PBEsol gives YMoN3 [Ama2, #40] (-1.5% biaxial strain in the (010) plane) a volume per atom of 14.1 Å^3/atom.